Calculated properties

formula  system  functional  lattice constant a [angstrom]  doped-site bond distance d_avg, averaged over the 12 nearest neighbours [angstrom]  per-atom volume change ΔV/V0 [%]
L12 Fe₃Ga  substitutional zinc on the gallium site, with 12.5% zinc  GGA-PBEsol  3.597  2.540  -0.131